Calculated properties

Hg2SnSiAs4 (space group I-42m); SCAN; DOS within ~0.2 eV of EF 0.112 states/eV per atom